First-principles data

We ran r2SCAN on a tellurium-for-iodine substitution in KICl$_{2}$ (R$\bar{3}$m) (1 of 7 replaced) and found that its calculated maximum gap around the Fermi energy is 1.169 eV and its calculated HOMO-LUMO energy gap ΔE$_{HL}$ is 0.000 eV.

We ran r2SCAN on the (10-10) surface of Y3Ag2Al (P-3m1) (8.7 Å film) and found that its electronic density of states near the Fermi level (within about 0.2 eV) is 0.739 states/eV per atom.

We ran PBEsol on the (010) facet of Ga$_{5}$NPAs$_{3}$ (Cm) (d$_{slab}$ = 7.6 Å) and found that its calculated band gap E$_{g}$ is 1.3 eV.

When the (11-20) surface of Ta3C2 (R-3m) (9.4 Å film) is calculated with r2SCAN, the electronic density of states near the Fermi level (within about 0.2 eV) is 0.561 states/eV per atom.

We ran r2SCAN on Mo2Sb3 (C2/m) and found that its calculated band gap E$_{g}$ is 0.0 eV.

We ran PBEsol on the (11$\bar{2}$0) facet of zirconium iron antimonide (ZrFeSb) (P6$_{3}$mc) (d$_{slab}$ = 4.3 Å) and found that its calculated band gap E$_{g}$ is 0.0 eV.

We ran PBEsol on Nb$_{7}$Mn$_{6}$ intermetallic (R$\bar{3}$m) (remark: doubtful: two programs disagree under PBEsol) and found that its total magnetic moment per atom is 0.2 μB per atom.

We ran mBEEF on the (10$\bar{1}$0) facet of BaPd$_{2}$Ga intermetallic (P6$_{3}$/mmc) (d$_{slab}$ = 11.4 Å) and found that its work function is 3.1 eV.